Calculated properties

vdW-DF gives the (100) surface of K2MnI5 [I4mm] (4.2 Å film) a highest spin moment of any atom of 3.967 μB.
r2SCAN gives BaIrPdO6 [P312] a highest spin moment of any atom of 1.214 μB.
r2SCAN predicts that the orthorhombic bismuth manganese trioxide (100) surface [#62] (11.2 Å thick film) has a highest spin moment of any atom of 3.482 μB.
PBEsol gives the monoclinic gadolinium scandium oxide (001) surface [#11] (12.0 Å thick film) a highest spin moment of any atom of 6.860 μB.
r2SCAN gives a nanosheet of monoclinic V₂CdCl₆ [#12] (1 layer thick) (remark: not the ground state) a highest spin moment of any atom of 2.624 μB.
PBEsol gives Hf on the La site (Hf_La) (site 2 of 2) in triclinic La₂W₂O₉ [#2] (1/4 substitution) (remark: doubtful: the result may have an error that comes from the set-up or the analysis) a highest spin moment of any atom of 0.145 μB.
HSE06 gives the (010) surface of Ca2VO4 [Pbam] (13.7 Å film) a highest spin moment of any atom of 0.851 μB.
r2SCAN+D3(BJ)-ATM gives Rb2OsF2Cl4 [C2/m] a highest spin moment of any atom of 1.134 μB.